Computed values

crystal  space group  system  method  remark  result
ZrSi2  Cmcm  Pd migration by the vacancy mechanism, on Zr's site, paired with a vacancy of Zr, axes c < a < b  r2SCAN  not checked against measurements; activation energies built on it missed their lab check  migration energy along [100] 3.38 eV; in-plane (010) migration barrier, upper bound 3.67 eV; highest saddle-point energy for solute jumps, relative to the most stable solute–vacancy pair 3.38 eV
TiTaN2  I41/amd  Nb migration by the interstitial mechanism, an ordered alloy  r2SCAN  not checked against measurements  activation energy for migration in three dimensions 2.15 eV; highest saddle-point energy along the Nb diffusion path relative to bulk Nb 10.10 eV; relative energy of the true interstitial configuration, referenced to the most stable configuration with the atom on a host site 0.66 eV; migration barrier for purely interstitial diffusion, without occupying a host lattice site 1.49 eV
diffusion of the pair of substitutional Zn and a vacancy on Si sites in bulk MnP-type NiSi  -  -  r2SCAN  not checked against measurements  diffusion barrier 1.37 eV
Si2N2O  Cmc21  Zn migration by the interstitial mechanism, path: the lowest for long-range travel along one line, charge +2  r2SCAN  not checked against measurements  activation energy for migration 0.65 eV; activation volume for migration (positive when the barrier increases with pressure) 12.6 Å^3; dE_m/dε for in-plane biaxial strain, (001) plane (ε > 0 in tension) -176 meV/%; strain coefficient of the migration energy under uniaxial tension along [100] 14 meV/%